Compound & Space group & System & measured & Theory & Calculated E$_{g}$ [eV] \\
\hline
ordered In$_{0.5}$Ga$_{0.5}$Se$_{0.75}$Te$_{0.25}$ & Cm & - & - & HSE06+D3(BJ) & 1.2 \\
L10 MnNi & P4/mmm & - & MnNi (L1_0, P4/mmm): band gap 0 eV (a metal, no gap) & SOGGA11 & 0.0 \\
D019 InTi$_{3}$ & P6$_{3}$/mmc & - & - & HISS & 0.0 \\
Fe$_{2}$NiPd$_{3}$ & C2/m & - & - & PBEsol+DMFT & 0.0 \\
GeTe$_{4}$Ti & P2$_{1}$2$_{1}$2 & - & - & r2SCAN+SOC & 0.0 \\
Co$_{3}$FeMn$_{2}$Si$_{6}$ & C2/m & - & - & PBEsol+DMFT & 0.0 \\
B$_{2}$CdO$_{6}$Si & R-3 & at the lattice parameters of CdB$_{2}$GeO$_{6}$ & - & DFT-HSE06 & 5.4 \\
SbSr & P6$_{3}$/mmc & at the lattice parameters of CaSb & - & BLYP & 0.0 \\